HSE06 + SOC predicts that Ag5(PO4)Te (space group P4/nmm) has a Seebeck coefficient at zero doping and T = 900 K of -71 μV/K. r2SCAN predicts that spinel CuRh2S4 has a mean on-site force constant Φii of Cu of 87 N/m, a mean on-site force constant Φii of Rh of 206 N/m and a mean on-site force constant Φii of S of 170 N/m. r2SCAN predicts that Ir4Si5 (space group P2_1/m, No. 11) (temp. 300 K) has an upper cut-off frequency enclosing 50% of the integrated spectral thermal conductivity κ(ω) of 61 cm-1 and an upper cut-off frequency enclosing 90% of the integrated spectral thermal conductivity κ(ω) of 131 cm-1. r2SCAN+U+rVV10 gives MoBr3 (space group P6_3/mcm, No. 193) (temp. 600 K) an upper cut-off frequency enclosing 50% of the integrated spectral thermal conductivity κ(ω) for 100 nm grains of 49 cm-1 and an upper cut-off frequency enclosing 90% of the integrated spectral thermal conductivity κ(ω) for 100 nm grains of 212 cm-1. r2SCAN predicts that Mg2ZnO3 (space group Cmc2_1, No. 36) has a vibrational Helmholtz energy A_vib at 50 K of 70 meV/atom, a vibrational Helmholtz energy A_vib at 100 K of 69 meV/atom, a vibrational Helmholtz energy A_vib at 200 K of 62 meV/atom, a vibrational Helmholtz energy A_vib at 298 K of 48 meV/atom, a vibrational Helmholtz energy A_vib at 600 K of -31 meV/atom and a vibrational Helmholtz energy A_vib at 1000 K of -190 meV/atom. r2SCAN predicts that La3PdO6 (space group R-3, No. 148) (temp. 600 K) has a lattice thermal conductivity (κl) along [100] of 2.9 W/m·K, a lattice thermal conductivity κl in the b direction of 2.9 W/m·K and a κph ∥ c of 2.2 W/m·K. r2SCAN predicts that CaZn7O8 (space group P3m1, No. 156) has a V/N of 12.4 Å³/atom. r2SCAN predicts that Sc4S3 (space group Cmmm, No. 65) has an rms displacement of Sc along the a axis at 298 K of 0.084 angstrom, a square root of the b-axis mean-square displacement of Sc at 298 K of 0.086 angstrom, a √⟨u_c²⟩ of Sc at 298 K of 0.087 angstrom, an rms displacement of S along the a axis at 298 K of 0.079 angstrom, a square root of the b-axis mean-square displacement of S at 298 K of 0.076 angstrom and a √⟨u_c²⟩ of S at 298 K of 0.074 angstrom. r2SCAN predicts that Cd2V2O7 (space group C2/m) has an average phonon frequency of the Cd atoms of 122 cm-1, an average phonon frequency of the V atoms of 411 cm-1 and an average phonon frequency of the O atoms of 415 cm-1. r2SCAN+U and HSE06 predicts that Mg2SnVO6 (space group P1, No. 1) (remark: signs depend on the cell's orientation) has a piezoelectric stress coefficient e21 of -0.69 C/m², a piezoelectric stress coefficient e22 of 0.10 C/m², a piezoelectric stress coefficient e23 of -0.23 C/m², a piezoelectric stress coefficient e24 of 0.40 C/m², a piezoelectric stress coefficient e25 of -0.23 C/m² and a piezoelectric stress coefficient e26 of 0.54 C/m². r2SCAN predicts that Zn2PtO4 (space group Imma, No. 74) (temp. 600 K) has a lattice thermal conductivity (κl) along [100] of 7.0 W/m·K, a lattice thermal conductivity κl in the b direction of 13 W/m·K and a κph ∥ c of 7.5 W/m·K. r2SCAN predicts that Zr2Ga (space group I4/mcm, No. 140) has an unscreened plasma energy ħω_pl of 4.1 eV, a Fermi velocity vF (rms) of 0.40 ×10⁶ m/s, a total DOS at the Fermi level (both spins) of 0.82 per eV per atom, a λ of 0.54, a λtr of 0.56 and a phonon energy at which the cumulative transport electron-phonon coupling reaches half its total of 16 meV. HSE06 + SOC predicts that BiSbS3 (space group Pnma, No. 62) has a thermoelectric power of the undoped crystal at 900 K with density-of-states scattering of -751 μV/K. r2SCAN predicts that BaCuIn2Ge (space group I4mm) has an unscreened plasma energy ħω_pl of 4.2 eV, a Fermi velocity vF (rms) of 0.75 ×10⁶ m/s, an ω_log of 12 meV, a λ-weighted rms phonon frequency √⟨ω²⟩ of 13 meV, an electron-phonon coupling constant λ times mean square phonon energy of 61 meV² and a phonon energy at 50% of the integrated e-ph coupling strength λ of 12 meV. r2SCAN gives the Sb 3d core level of BaMg2Sb2 (space group P-3m1, No. 164) (reference: antimony, in space group 166) an EB measured from E_VBM of 526.80 eV, a core-level binding energy shift of -1.40 eV, an initial-state component of the XPS chemical shift of -2.00 eV and a final-state contribution to the core-level shift of 0.60 eV. r2SCAN predicts that CsZnBP2O8 (space group P-1) has a vibrational Helmholtz energy A_vib at 50 K of 96 meV/atom, a vibrational Helmholtz energy A_vib at 100 K of 93 meV/atom, a vibrational Helmholtz energy A_vib at 200 K of 83 meV/atom, a vibrational Helmholtz energy A_vib at 298 K of 67 meV/atom, a vibrational Helmholtz energy A_vib at 600 K of -12 meV/atom and a vibrational Helmholtz energy A_vib at 1000 K of -167 meV/atom.